{"compound": "Ti5Mo3", "space_group": "C2/m", "method": "r2SCAN+rVV10", "volume [Å³/atom]": 16}
{"compound": "ZnGaAsS", "space_group": "R3m", "method": "HSE06", "volume [Å³/atom]": 22}
{"compound": "Zr4Zn2O", "space_group": "P4/mmm", "system": "(110) facet", "method": "r2SCAN", "γ_surf [J/m^2]": 1.7}
{"compound": "CaGaN", "space_group": "P4/nmm", "method": "anisotropic Eliashberg theory in r2SCAN", "anisotropic Eliashberg Tc (r2SCAN, with any spin-orbit correction) [K]": 0.0}
{"compound": "MgTi4Co5", "space_group": "P4/mmm", "method": "r2SCAN", "theoretical density [g cm⁻³]": 6.30, "formation energy with respect to competing phases [meV/atom]": 11, "atomisation energy per atom [eV atom⁻¹]": 4.73, "total DOS at the Fermi energy [per eV per atom]": 0.45}
{"compound": "Cr4SnSe8", "space_group": "F-43m", "method": "r2SCAN", "phonon MFP at 50% of cumulative κL at 300 K from the Boltzmann transport equation with r2SCAN [nm]": 100.5, "4-phonon to total scattering rate ratio for heat-carrying modes (phonon BTE, r2SCAN, 300 K) [%]": 3.5}
{"compound": "CaGeO3", "space_group": "C2/c", "system": "temperature: 300, mass of: Ge, mass: 28.1", "method": "Boltzmann equation in r2SCAN, with Ge's mass set to 28.1", "r2SCAN Boltzmann-transport lattice thermal conductivity κ_lat at 300 K, averaged over x, y and z, with the mass of one element artificially changed [W/(m·K)]": 5.21, "phonon thermal conductivity κph in the highest-κ direction at 300 K, from the Boltzmann equation with r2SCAN and a modified mass for one element [W/(m·K)]": 6.78, "lowest directional κL at 300 K (r2SCAN, phonon BTE, mass of one element altered) [W/(m·K)]": 4.07, "lattice thermal conductivity anisotropy κ_max/κ_min at 300 K with one element's mass changed (BTE, r2SCAN)": 1.67, "κ_lat (avg., isotopically pure, 300 K, r2SCAN-BTE, mass of one element modified) [W/(m·K)]": 5.25, "mean phonon Γ/ω at 300 K (r2SCAN BTE, atomic mass of one species altered) [%]": 1.75}
{"compound": "Er2AlS", "space_group": "Cmcm", "method": "HSE06", "remark": "4f levels left out", "calculated E_gap [eV]": 0.0}
{"compound": "Ti3Sn7O20", "space_group": "Cmmm", "method": "r2SCAN", "phononic thermal conductivity κph parallel to the crystallographic a axis at 300 K from the BTE at the r2SCAN level [W/(m·K)]": 15.51, "b-axis lattice thermal conductivity at 300 K from the Boltzmann transport equation with r2SCAN [W/(m·K)]": 14.60, "lattice thermal conductivity along the c axis at 300 K (BTE, r2SCAN) [W/(m·K)]": 18.71, "phonon MFP at 50% of cumulative κL at 300 K from the Boltzmann transport equation with r2SCAN [nm]": 58.9, "isotopically pure average lattice thermal conductivity at 300 K (r2SCAN, BTE) [W/(m·K)]": 16.64, "4-phonon to total scattering rate ratio for heat-carrying modes (phonon BTE, r2SCAN, 300 K) [%]": 3.7}
{"compound": "HfCuSn", "space_group": "P63mc", "method": "Ziman's formula (on r2SCAN's electron-phonon coupling, with PBEsol's spin-orbit correction)", "d ln ρe-ph/dT at T = 300 K (r2SCAN, SOC-corrected where applicable) [% per K]": 0.349}
{"compound": "K2VTe3O12", "space_group": "R-3m", "method": "r2SCAN, with HSE06's ε∞", "maximum phonon frequency ω_max at Γ (with NAC) [cm^-1]": 829}
{"compound": "Fe5Co4Ge", "space_group": "C2/m", "system": "(010) facet", "method": "r2SCAN", "γ_surf [J/m^2]": 2.4}
{"compound": "Ca3Cu4Zn4", "space_group": "Immm", "system": "(121) facet", "method": "r2SCAN", "E_vac − EF [eV]": 3.4}
{"compound": "Al2CS", "space_group": "I-42d", "method": "AMSET without the carriers' screening of phonons (r2SCAN's bands fitted to HSE06's, with spin-orbit coupling)", "n-type carrier mobility at 900 K computed with AMSET [cm2/V·s]": 37, "n-type PF_max at 900 K calculated with AMSET [μW/(cm K²)]": 12.7, "AMSET-predicted Seebeck coefficient α at 900 K for 10¹⁹ cm⁻³ electron doping [μV K⁻¹]": -307, "peak n-type ZT at 900 K with an assumed lattice thermal conductivity": 0.50, "μe (AMSET, 900 K, second-best axis) [cm2/V·s]": 43, "electron POP scattering rate at 900 K (undoped crystal) [per ps]": 132.8}
{"compound": "GdPd5Al2", "space_group": "I4/mmm", "method": "r2SCAN", "theoretical density [g cm⁻³]": 9.74, "formation energy with respect to competing phases [meV/atom]": -46, "atomisation energy per atom [eV atom⁻¹]": 4.90, "total DOS at the Fermi energy [per eV per atom]": 0.25}
{"compound": "Ti4V3Mn5", "space_group": "Amm2", "system": "(010) surface", "method": "r2SCAN", "E_vac − EF [eV]": 4.0}